Computed values

[PBE] rhombohedral ScAlAs2 (R3m): formation energy from the elements = -0.63 eV/atom
[PBE] In4GaNAs4 (I-4m2): formation energy from the elements = -0.10 eV/atom